DFT results

[PBEsol] PuPd2 [#227]: net moment = 1.81 μB per atom
[HISS] SmOF [#62]: net moment = 1.67 μB per atom
[HSE12] MnAl2Ge [#63]: net moment = 0.39 μB per atom
[BEEF-vdW] Fe2CoB2 [#127]: net moment = 0.92 μB per atom
[LDA] CrPd3 [#221]: net moment = 0.61 μB per atom
[BLYP] Fe3Co2Pt4(100) [#12], 7.9-Å-thick slab: net moment = 1.55 μB per atom
[PBEsol+SOC] Mn2Ge(001) [#139], 12.3-Å-thick slab: net moment = 1.05 μB per atom
[r2SCAN] SrAgCrTe3(001) [#11], 9.4-Å-thick slab: net moment = 0.51 μB per atom
[r2SCAN] VFeSb(11-20) [#194], 8.7-Å-thick slab (remark: doubtful): net moment = 0.30 μB per atom
[LDA] NiPO4 [#109]: net moment = 0.17 μB per atom
[HSE03] FeCo3Ge(001) [#63], 7.9-Å-thick slab: net moment = 1.64 μB per atom
[optPBE-vdW] Ti4Co3Pt [#12]: net moment = 0.06 μB per atom
[r2SCAN] Co2Au10In3Sn [#8]: net moment = 0.24 μB per atom
[HSE06] BaFeSi3(100) [#107], 6.4-Å-thick slab: net moment = 0.49 μB per atom
[HSE06] Co8N [Fm-3m], (111) surface, 8.2 Å film (remark: doubtful: the cells may be in different spin or electronic states, so their differences needn't come from the stated change): net moment = 1.67 μB per atom
[HSE12] Gd2S3(001) [#62], 22.6-Å-thick slab: net moment = 2.80 μB per atom
[r2SCAN+D3(BJ)] CuF3 [#12], free-standing 2D crystal, 1L nanosheet: net moment = 0.50 μB per atom
[r2SCAN+rVV10] CsNiBr3 [P63/mmc], (11-20) surface, 11.1 Å film: net moment = 0.40 μB per atom
[PBEsol] TiCo4Ge6(100) [#121], 9.1-Å-thick slab: net moment = 0.10 μB per atom
[LDA] K2MnI5Cl [#107]: net moment = 0.34 μB per atom
[PBEsol] Y2CoAg(110) [#123], 4.7-Å-thick slab: net moment = 0.11 μB per atom
[OFR2] Hf2FeCo6 [#12]: net moment = 1.03 μB per atom
[r2SCAN] Fe2PtNi(11-20) [#166], 3.9-Å-thick slab: net moment = 1.85 μB per atom
[PBEsol] SrRhF6(11-20) [#166], 7.2-Å-thick slab: net moment = 0.12 μB per atom
[r2SCAN] Co8Pt3 [C2/m], (100) surface, 7.8 Å film: net moment = 1.58 μB per atom
[HISS] In2MnZr2S6(010) [#12], 10.9-Å-thick slab (remark: not the ground state): net moment = 0.45 μB per atom
[HLE17] TbH2O2Cl [#11] (remark: not the ground state): net moment = 1.00 μB per atom
[PBEsol] Fe2Co2Ni(11-20) [#160], 4.9-Å-thick slab: net moment = 1.90 μB per atom
[PBEsol] MoMnGaC [#164]: net moment = 0.54 μB per atom
[PBEsol] Mn2Cr3WB8 [#5]: net moment = 0.17 μB per atom
[SCAN+rVV10] Mn2GeI6 [P-31m] (remark: not the ground state): net moment = 1.11 μB per atom
[PBEsol] Ba4MgCuGe4O14 [#81]: net moment = 0.04 μB per atom